Simulation summary

- m-hafnium(IV) oxide, Cu at an interstitial site complexed with a Si-for-Hf substitution, charge 0, spin 1/2, about C1 symmetry, nucleus: Cu with 5 O at 2.02 to 2.23 Å, 1 Si at 2.16 Å and 2 Hf at 2.71 to 2.81 Å, part of the defect and with the most spin: PBEsol on HSE06 geometries (remark: transition-metal guests' couplings missed their lab check; the orbital term is left out, and may be large) dipolar ⁶³Cu hyperfine coupling A_dip (A∥ = A_iso + 2A_dip) 137 MHz